First-principles data

Sn3AlCu4La2 (P-4m2) was studied in r2SCAN meta-GGA, where its real part of the dielectric constant at a wavelength of 633 nm equals 2.1 and its imaginary permittivity ε″ at 633 nm equals 18. Within r2SCAN meta-GGA, IrNi2Fe5 (I4/mmm) is found to have a real part of the dielectric constant at a wavelength of 633 nm of -2.1 and an imaginary permittivity ε″ at 633 nm of 21. Tl2MnBr4Cl (P4/mmm) was studied in r2SCAN+U+rVV10, where its real part of the dielectric constant at a wavelength of 633 nm equals 3.5 and its imaginary permittivity ε″ at 633 nm equals 0.43. Within r2SCAN meta-GGA, MgAgAl4 (C2/m) is found to have a real part of the dielectric constant at a wavelength of 633 nm of -25 and an imaginary permittivity ε″ at 633 nm of 30. In2Pd3Ba (Cmcm) was studied in r2SCAN meta-GGA, where its real part of the dielectric constant at a wavelength of 633 nm equals -7.0 and its imaginary permittivity ε″ at 633 nm equals 14. Within r2SCAN meta-GGA, Ni6Zr2Si (C2/m) is found to have a real part of the dielectric constant at a wavelength of 633 nm of -5.3 and an imaginary permittivity ε″ at 633 nm of 20. ZrTi6Bi6 (P6/mmm) was studied in r2SCAN meta-GGA, where its real part of the dielectric constant at a wavelength of 633 nm equals 4.2 and its imaginary permittivity ε″ at 633 nm equals 21. GaPdCa (P-62m) was studied in r2SCAN meta-GGA, where its real part of the dielectric constant at a wavelength of 633 nm equals -10 and its imaginary permittivity ε″ at 633 nm equals 12.